{"formula": "NiAg7", "sg": "Fm-3m", "case": "Cd_Ag center (next to 12 Ag), 1 in 28", "xc": "vdW-DF3-opt2", "remark": "doubtful: it includes the strain energy of another functional's geometry", "energy of substitution [eV]": -0.19}
{"formula": "(100)-oriented CsNa2CuS2 surface", "sg": "I4/mmm", "case": "4.9 Å film", "xc": "r²SCAN", "remark": "doubtful: it includes the strain energy of another functional's geometry", "surface energy σ [J/m²]": 0.35}
{"formula": "(010)-oriented InTeS surface", "sg": "Cmcm", "case": "13.8 Å film", "xc": "SevenNet-0 (machine-learned potential)", "surface energy σ [J/m²]": 0.36}
{"formula": "Ba2Mg6Ge3", "sg": "P31m", "case": "Sn_Ge center, 1 in 9", "xc": "PBEsol", "density of states within about 0.4 eV of the Fermi energy [states/eV per atom]": 0.392}